compound	case	functional	remark	infrared intensity (per cell, field normal to the surface) [km/mol]
Q³ α-cristobalite SiO2(101) surface (4.9 SiOH nm⁻²)	band of the bend of CH bonded to two C and Ru (mixed with the Si-O stretch of OH bonded to Ru and Si; the 5th highest in wavenumber of 5 such; 7 modes per cell) at the reacting site before the step O-Ru(C5H5)* + H2O → O-Ru(OH)* + CpH (earlier: RuCp2 binds at O-H and loses Cp as CpH), lateral cell size 1.6 nm²	r2SCAN+rVV10	not checked against measurements	83